Calculated properties

cubic Ag1 Cs2 F6 Rh1 (Fm-3m) was studied in BLYP, where its B0 equals 41 GPa.